- Cu6NbWTe8 (copper niobium tungsten telluride) in #115: r2SCAN+rVV10 saturation magnetization 0.026 T, spin polarisation at the Fermi level 69 %
- SnTi$_3$H$_2$ in Ama2, orthorhombic: r2SCAN saturation magnetization 0.21 T, spin polarisation at the Fermi level -14 %
- Ce$_3$TlCs$_4$Se$_8$ in R$\bar{3}$m, rhombohedral: r2SCAN+rVV10 saturation magnetization 0.048 T, spin polarisation at the Fermi level 83 %
- Pd$_2$Ba$_6$P in Pnnm, orthorhombic: r2SCAN saturation magnetization 0.023 T, spin polarisation at the Fermi level 7 %
- Zn$_2$AgBa$_5$ in I4/mcm, tetragonal: r2SCAN saturation magnetization 0.010 T, spin polarisation at the Fermi level 11 %
- Nb2Fe5AlB2 in P4/mbm: r2SCAN saturation magnetization 0.099 T, spin polarisation at the Fermi level 33 %
- CrTa2Te6 in P-1: r2SCAN+rVV10 saturation magnetization 0.023 T, spin polarisation at the Fermi level -35 %
- C$_{10}$H$_{10}$CuN$_4$O$_6$ in P2$_1$/c, monoclinic: r2SCAN+rVV10 saturation magnetization 0.042 T
- Sr2MgPuO6 in P21/c: r2SCAN+U saturation magnetization 0.17 T
- VTiNa$_2$O$_5$ in Cmc2$_1$, orthorhombic: r2SCAN+U saturation magnetization 0.11 T
- AmKSe$_4$ in P4/nbm, tetragonal: r2SCAN+rVV10 saturation magnetization 0.43 T, spin polarisation at the Fermi level 80 %
- Na$_2$HgHF$_6$ in Pnnm, orthorhombic: r2SCAN saturation magnetization 0.088 T
- Cu$_2$Bi$_3$Sb$_3$O$_{14}$ in R$\bar{3}$m, rhombohedral: r2SCAN saturation magnetization 0.083 T, spin polarisation at the Fermi level -100 %
- Co$_3$Fe in Pmma, orthorhombic: r2SCAN saturation magnetization 2.24 T, spin polarisation at the Fermi level -65 %
- CuNiBa$_2$Sb$_2$ in P$\bar{6}$m2, hexagonal: r2SCAN+rVV10 saturation magnetization 0.009 T, spin polarisation at the Fermi level -43 %
- CeLiFr$_2$I$_6$ in Fm$\bar{3}$m, cubic: r2SCAN+U saturation magnetization 0.025 T